First-principles data

ordered W0.4Mo0.6S1.8Se0.2, neutral S vacancy defect (site 8 of 9) in a sheet, 30 atoms/cell by PBEsol (remark: doubtful) → EA 4.62 eV
Bi2Te2Se(100) slab in P21/m, thickness t = 12.3 Å by HISS → EA 4.56 eV
MgZnS2 in P3m1, (11-20) surface, 9.7 Å film by HSE12 → EA 2.77 eV
LiTaO2(11-20) slab in P63/mmc, thickness t = 7.2 Å by LDA → EA 2.89 eV
Hf2Zr3Se10 in C2/m, sheet, 2 layers by N12-SX → EA 4.81 eV
Ag2GaBS4(100) slab in I-4, thickness t = 13.7 Å by r2SCAN+rVV10 → EA 4.44 eV
lithium azide (LiN3) in C2/m, (010)-oriented surface, thickness t = 11.5 Å by r2SCAN → EA 1.83 eV
Rh2O3(II)-type Ga2O3(010) slab, thickness t = 10.0 Å by LDA → EA 5.96 eV [lab value: Ga2O3 (C2/m): electron affinity 4 eV (approximate)]
Sr2MgS3(10-10) slab in P-3m1, thickness t = 3.5 Å by r2SCAN+D3(BJ) → EA 2.53 eV
FrKI2 in R-3m, (11-20) surface, 13.0 Å film by HISS → EA 1.60 eV
Tl2ZrBr6(110) slab in C2/m, thickness t = 11.9 Å by TM (remark: doubtful: the cells may differ in a second way, such as a distortion that only some of them made, so their differences needn't come from the stated change) → EA 4.00 eV
Sr2CaIn2As4 in C2/m, (110) surface, 8.1 Å film by PBEsol → EA 4.14 eV